Calculated properties

Within r2SCAN, the amorphous SiO2/largely crystalline HfO2 stack with an V–Ti oxide layer, 75% V and 25% Ti (remark: a learned potential made the glass) is found to have a threshold shift of -0.222 V, an added thickness of 3.410 Å and an energy per cation from its crystalline oxide of -0.128 eV.